DFT results

[r2SCAN ΔSCF on r2SCAN+rVV10 geometries] bare Cu(111) surface, surface Cu atom (bonded to 9 Cu, and to I of the adsorbate; level with the adsorbate-free surface's top heavy atom; one of 2 alike) beside intact adsorbed EtI, surface coverage 1.14 nm⁻² (remark: its lab check passed, but had no case like this): binding energy of the Cu 2p3/2 photoemission line (zero at the Fermi level, calibrated using one measured line) = 932.71 eV, Cu 2p3/2 binding energy shift relative to the substrate peak = -0.10 eV, ΔBE_initial(Cu 2p3/2) vs. substrate peak = -0.20 eV, relaxation contribution to the Cu 2p3/2 chemical shift with respect to the substrate peak = 0.10 eV